formula; symmetry; functional; thermal expansion coefficient along the c axis at 300 K calculated with r2SCAN [ppm/K]
NASICON-type RbSn2(PO4)3; -; r2SCAN, quasi-harmonic to first order; 2.1
Li2ZrN2; P-3m1; r2SCAN, quasi-harmonic to first order; 15.1